Computed values

[transition-state theory on rev-vdW-DF2//r2SCAN+rVV10] a-HfO2 with a surface OH coverage of 6.7 per nm², reaction O-H* + HfI4 → O-HfI3* + HI at a full inhibitor layer of (dimethylamino)trimethylsilane (bound by SiMe3(NMe2) + H* → SiC3H9* + C2H7N; 2.5 per nm²), 1.19 nm² surface unit cell, gas-phase pressure of 10 Pa (remark: not checked against measurements; one patch of a glass that a learned potential made; with estimated vibrations): Arrhenius activation energy of the reaction from the adsorbed state at 250 °C = 1.38 eV, common logarithm of the rate coefficient for the reverse process (per second) at 250 °C = -0.5, Arrhenius activation energy for desorption of the gaseous product at 250 °C = 0.34 eV, log10 k_des (k_des in s⁻¹) for the gaseous product at 250 °C = 12.2, lg of the reactive collision probability at the surface at 250 °C = -13.2
[r2SCAN+rVV10] clean (0001) facet of Ru, tris(tert-butoxy)(hydroxy)silane adsorbed on a full inhibitor layer of aniline (bound by aniline → C6H6N* + ½ H2; 1.9 per nm²), less one molecule per cell,, surface cell area 1.57 nm²: smallest separation between an H atom of the molecule and an N atom of an inhibitor = 1.56 Å, shortest oxygen–ruthenium distance, from the molecule to the surface = 2.31 Å, height of the precursor Si atom above the topmost heavy atom of the undisturbed layer = 1.4 Å, Q_Bader(adsorbate) = -0.11 e
[r2SCAN+rVV10] a-SiO2 with a surface OH coverage of 4.1 per nm², reaction C2F3O2* + H2 → CF3COOH + H* at a full inhibitor layer of CF3COOH (bound by CF3COOH + OH* → C2O2F3* + H2O; 3.4 per nm²), surface cell area 1.45 nm² (remark: one patch of a glass that a learned potential made; the slab has a lower form): qB(reacting Si, TS) from Bader charge analysis = 3.29 e
[rev-vdW-DF2//r2SCAN+rVV10] TiN(111) with a full monolayer of O at the next-layer N lattice sites and 1/3 ML H bonded to O, reaction C5H13O2Si* + H2 → C5H14O2Si + H* at a full inhibitor layer of trimethoxy(propyl)silane (bound by Si(nPr)(OMe)3 + H* → SiC5H13O2* + CH4O; 1.8 per nm²), surface cell area 1.62 nm² (remark: r2SCAN+rVV10 missed its lab check on layers' densities and losses): reaction energy from the separated reactants to the adsorbed products = 1.12 eV, reaction energy including product desorption, relative to the separated reactants = 2.05 eV, gaseous product desorption energy = 0.93 eV
[r2SCAN+rVV10] W(110), with half a layer of O in threefold hollows (2×1), reaction Ru(EtCp)2 → C14H17Ru* + H* (by C-H scission, on the surface's metal atoms; Ru(EtCp)2 = bis(ethylcyclopentadienyl)ruthenium) at a full inhibitor layer of aniline (bound by aniline → C6H6N* + ½ H2; 3.5 per nm²), less one molecule per cell,, 1.70 nm² cell: qB(reacting W, TS) from Bader charge analysis = 0.67 e, qB(reacting C, TS) from Bader charge analysis = -0.26 e, qB(reacting H, TS) from Bader charge analysis = -0.17 e
[r2SCAN+rVV10] clean (111) facet of Cu, reaction C4H11O3Si* → C4H9* + H2O3Si* at a full inhibitor layer of butyltrihydroxysilane (bound by Si(nBu)(OH)3 → SiC4H11O3* + ½ H2; 5.4 per nm²), surface cell area 1.48 nm² (remark: this method missed its lab check on layers' densities and losses; the reference surface relaxed to a lower form): energy barrier = 2.95 eV